r2SCAN meta-GGA predicts that CoFeW2Si2 in Ama2, No. 40 has a bulk modulus K of 264 GPa.
HSE06 hybrid DFT predicts that Lu2TaO8As in I-4, No. 82 has a calculated minimum vertical gap between the valence and conduction bands of 6.19 eV.